DFT results

1. Cd-In compound CdIn (space group P4/mmm, no. 123), (110) face: r2SCAN+rVV10 surface energy 0.63 J/m2
2. Li2ScAlS4 (space group C2), (100) surface: r2SCAN surface energy 0.51 J/m2
3. thallium nickel oxide (Tl2Ni2O7) (space group Fd-3m, no. 227), (111) face, non-spin-polarized: r2SCAN+U (remark: may be polar) surface energy 1.23 J/m2
4. CsRbCdSnTe4(211) slab (space group P-42c, no. 112): r2SCAN+rVV10 surface energy 0.36 J/m2
5. MgCuSb (space group I-4c2), (001) surface: r2SCAN+rVV10 surface energy 0.73 J/m2
6. CuGaSi2P4(001) slab (space group I-4, no. 82): r2SCAN (remark: may be polar) surface energy 1.23 J/m2
7. MoO3 (space group P63/m), (10-10) surface, another cut: r2SCAN surface energy 0.23 J/m2
8. Y-Zr-Ir compound Y4ZrIr2 (space group C2/c, no. 15), (100) face: r2SCAN surface energy 1.09 J/m2
9. TlCu3In6GeTe13(01-12) slab (space group R3, no. 146): r2SCAN+rVV10 (remark: may be polar) surface energy 0.44 J/m2
10. SrCa2PbTe4 (space group P4/mmm), (102) surface: r2SCAN+rVV10 surface energy 0.56 J/m2
11. Na3In2Hf4N8F(0001) slab (space group P-3m1, no. 164): r2SCAN (remark: may be polar) surface energy 2.09 J/m2
12. Au2Zn3 (space group Cmcm), (010) surface: r2SCAN+rVV10 surface energy 0.93 J/m2